r2SCAN meta-GGA gives hexagonal V3Ta2Si (space group No. 194) a plasma energy (a) of 3.1 eV and a plasma energy (c) of 4.0 eV. r2SCAN meta-GGA gives tetragonal Ga2Cr5Ti (space group No. 115) (600 K) a frequency below which heat is carried (50%) of 111 cm-1 and a frequency below which heat is carried (90%) of 206 cm-1. r2SCAN+rVV10 and r2SCAN predicts that orthorhombic Sr3GeSe4 (space group No. 31) has a strongest infrared line of 29 cm-1, a strongest infrared line's intensity of 274 km/mol, a total infrared intensity of 1744 km/mol and a highest polar longitudinal frequency of 217 cm-1. r2SCAN meta-GGA gives triclinic TiLi2Cs2O4 (space group No. 2) (300 K) a lattice thermal conductivity within one 100 nm grain (a) of 1.0 W/(m K), a lattice thermal conductivity within one 100 nm grain (b) of 1.0 W/(m K) and a lattice thermal conductivity within one 100 nm grain (c) of 0.72 W/(m K).